Simulation summary

r2SCAN meta-GGA run on Au₂Na₂Si (space group Fdd2) finished: crystal density = 6.93 g/cm^3, decomposition energy (negative if stable) = -41 meV/atom, cohesive energy = 3.09 eV per atom, D(EF) = 0.02 per eV per atom